Computed values

## TaIrPtNi in I-4m2
optB86b-vdW results
formation energy: -0.58 eV atom⁻¹